DFT results

When the (010) surface of NiTeO4 (P21/c) is calculated with r²SCAN+U, the surface energy is 1.16 J/m2.
When the (102) ZnIn2SnAs4 surface (I-42m, #121) is calculated with r2SCAN, the surface energy is 0.63 J/m2.
We ran r²SCAN+rVV10 on the (01-15) TlSn4Se8 surface (R-3m, #166) and found that its surface energy is 0.28 J/m2.
We ran r2SCAN on the (001) surface of KSbP2S6 (P21) and found that its surface energy is 0.18 J/m2.
We ran r2SCAN on the (111) pyrochlore holmium stannate surface and found that its surface energy is 1.36 J/m2.
When the (211) surface of CsVTeO6 (Imma) is calculated with r2SCAN (remark: may be polar), the surface energy is 0.71 J/m2.
When the (001) ZrNbSi surface (Pnma, #62) is calculated with r2SCAN, the surface energy is 2.37 J/m2.
When the (100) Fe5Co4Ge surface (C2/m, #12) is calculated with r2SCAN, the surface energy is 2.28 J/m2.
When the (10-11) RbLiCrO4 surface (P31c, #159) (without spin polarization) is calculated with r2SCAN, the surface energy is 0.43 J/m2.
When the (011) Nb5Ir surface (Cmmm, #65) is calculated with r2SCAN, the surface energy is 2.70 J/m2.
We ran r2SCAN on the (122) surface of Re3Os13 (Amm2) and found that its surface energy is 3.24 J/m2.
When the (010) Na4GaAl2Si3O12Cl surface (Cc, #9) is calculated with r2SCAN (remark: perhaps lowered by a distortion), the surface energy is 1.43 J/m2.